[r²SCAN+rVV10] OH-terminated m-HfO2(-111) (terminal OH: 2.3 nm⁻², bridging OH: 2.3 nm⁻²), surface Hf atom (bonded to 6 O, and to O of the adsorbate; 1.8 Å below the adsorbate-free surface's top heavy atom) beside intact adsorbed EtCOOH, at a coverage of 0.76/nm² (remark: at best metastable, as a reacted form is lower): smallest bond length d(Hf–O) = 2.08 angstrom, longest Hf–O bond = 2.25 angstrom, Hf(surface)-O(adsorbate) bond distance = 2.19 angstrom